First-principles data

According to rev-vdW-DF2, monolayer boron phosphide on a polar monolayer of α-In2Se3-type Ga2S3 (2×2 on √3×√3 cells, rotated by 30°, the polar layer strained to fit, the polar layer's dipole towards boron phosphide, which lies on its fourfold side) (remark: not checked against measurements) has a VBM energy with the top-side vacuum level set to zero of -5.316 eV and a conduction band edge E_c relative to the vacuum level on the upper side of -4.407 eV.
At the r²SCAN+rVV10 level, a shorted capacitor of polar (Pca21) Hf0.5Zr0.5O2 (001) between Ti-ended TiN(111) electrodes (8 cation planes thick, ordered alloy, rock-salt TiN strained to fit the film, abrupt single-domain model, polarization counted from cubic fluorite, with Ru in place of the metal of the electrode's first plane at its top interface, polarized toward the top interface, at the interface that the polarization points away from) (remark: not checked against measurements) shows a number of contacts per unit area between film Hf and electrode Ti atoms of 12.6 per nm², a minimum Hf(film)–Ti(electrode) interatomic distance d_min of 2.97 Å and an interatomic distance averaged over Hf(film)···Ti(electrode) contacts of 3.43 Å.
At the rev-vdW-DF2 on r²SCAN+rVV10 geometries level, one calcium atom on an unsupported 1T-PtS2 monolayer with two sulfur vacancies, one on each side, at the closest possible distance (remark: not checked against measurements; the empty opening is metastable) shows an E_b for penetration through the sheet, from the landing site of 2.31 eV.
According to r²SCAN with semicore states, an O atom (bonded to 2 In, 1 Ga and 1 Zn at 1.84 to 2.27 Å) in amorphous indium gallium zinc oxide with an atomic ratio of In:Ga:Zn = 10:1:1 (non-defective cell, melt-quench realization 5) (remark: such values missed their lab check; a learned potential made the glass) has a ¹⁷O C_Q of -3.60 MHz.